DFT results

HSE predicts that the (11-20) face of barium fluorapatite (Ba₅(PO₄)₃F) (terminated by half a layer of Ba₄F₂, with O beneath, from the bulk band edges) has an electron affinity of -0.73 eV.
r²SCAN with HSE06 band edges predicts that Mg vacancy in Cu2MgSnS4 [I-42m] (remark: further charges may be stable) has a transition level above valence band (0/-1) of 0.25 eV, a transition level below conduction band (0/-1) of 1.23 eV, a transition level above valence band (-1/-2) of 0.47 eV and a transition level below conduction band (-1/-2) of 1.01 eV.
r²SCAN gives the (111) face of CsCl-type IrTi (terminated by half a layer of Ti, with Ir beneath) an outer atoms move out from slab middle (Ti) of -0.21 Å.
r²SCAN predicts that Hᵢ-Cl_O in cuprite (cuprous oxide) has a transition level above valence band (+1/0) of -0.12 eV, a transition level above valence band (0/-1) of 0.80 eV and a transition level above valence band (-1/-2) of 0.96 eV.
HSE predicts that the point defect V_S in tetragonal Zn₃P₂S₈ [#118] (Wyckoff 8i, at 0.03 0.24 0.37 in direct coordinates) (remark: further charges may be stable) has a transition level above valence band (+2/+1) of 0.40 eV, a transition level below conduction band (+2/+1) of 3.06 eV, a transition level above valence band (+1/0) of 0.63 eV and a transition level below conduction band (+1/0) of 2.82 eV.
r²SCAN gives the (110) face of cubic Na₃OCl [#221] (terminated by half a layer of Na, with NaOCl beneath) an empty surface states below conduction bottom of 0.45 eV and a tensile surface stress averaged over directions of 0.2 N/m.
HSE predicts that Si_Y-Ca_Y in bixbyite yttrium oxide (remark: the host may rearrange around Ca_Y–Si_Y(+2)) has a transition level above valence band (+2/+1) of 0.68 eV and a transition level below conduction band (+2/+1) of 4.98 eV.
r²SCAN with HSE06 band edges gives interstitial O in fergusonite LuNbO4 [C2/c] (in the growth that favours it most) a formation energy with Fermi level in mid gap of 2.73 eV.
r²SCAN gives the neutral point defect V_Se in orthorhombic Fe₃Sr₂O₃Se₂ [#55] (Se-rich limit) a unrelaxed formation energy of 3.89 eV and a change of net moment of 0.0 μB.
r²SCAN with HSE06 band edges gives Zr on Sc's site in Sc3Ga5O12 [Ia-3d] (remark: further charges may be stable) a unpaired electrons (charge +1) of 0.00 and a unpaired electrons (charge 0) of 1.
r²SCAN with HSE06 band edges gives the point defect Te_As in orthorhombic iron arsenide (FeAs₄) [#20] (8c lattice site at (0.18, 0.19, 0.62) in reduced coordinates) a transition level above valence band (+1/0) of 1.49 eV and a transition level below conduction band (+1/0) of 0.01 eV.
r²SCAN gives the (10-10) surface of delta-Pd2Al3 [P-3m1] (ending in PdAl over PdAl) a work function of 4.36 eV.